At the r²SCAN level, SnSiO4 [P2] (remark: doubtful: it includes the strain energy of another functional's geometry) shows a heat of formation of -2.2 eV per atom.
At the PBE+D3(BJ) level, In2B4N5As [P3m1] shows a heat of formation of -0.2 eV per atom.
At the GGA-PBEsol level, monoclinic NiPdSi₂ [#11] (remark: doubtful: it includes the strain energy of another functional's geometry) shows a heat of formation of -0.6 eV per atom.
According to PBE+D3(BJ), monoclinic MoS₂Te₆W₃ [#6] has a heat of formation of -0.3 eV per atom.
According to PET-OMat-S (machine-learned potential), monoclinic Si₄Ta₃Zr [#6] has a heat of formation of -0.6 eV per atom.
At the MACE-MPA-0 (machine-learned potential) level, Ga4Al3As6Bi [I-4m2] shows a heat of formation of -0.3 eV per atom.
At the GGA-PBEsol level, Ni3In5Sn3Sb [Amm2] shows a heat of formation of -0.1 eV per atom.
According to GGA-PBE, tetragonal NbO₅Ta [#107] (remark: doubtful: it includes the strain energy of another functional's geometry) has a heat of formation of -2.6 eV per atom.